First-principles data

Sr₃SeS₂ (space group P3̄m1) by GGA-PBEsol (remark: doubtful: it relaxed to a cell whose proportions differ from the given one's by over 8%) → hole effective mass mh* harmonically averaged over directions 0.510 mₑ
Ca4Bi2Sb (space group I-42d), In substituting for Bi, 1 in 8 by GGA-PBEsol → DOS within ~0.4 eV of EF 0.303 states/eV per atom